First-principles data

We ran HSE06 on RbSbCl3F in P1 and found that its lowest ω_opt(Γ) (< 0 if imaginary) is 34.37 1/cm. When Ru2ZrSb in P4/mmm is calculated with r²SCAN, the electronic DOS in a window of about ±0.2 eV centered on the Fermi energy is 0.366 states/eV per atom, the average band velocity magnitude at EF is 4.488 10⁵ m/s, the unscreened plasma energy averaged over polarisation directions is 3.660 eV, the ωp (basal plane) is 2.717 eV, the bare c-axis plasma frequency ωp,c is 5.043 eV and the direction-averaged ρλ is 20.00 10⁻¹⁶ Ω m².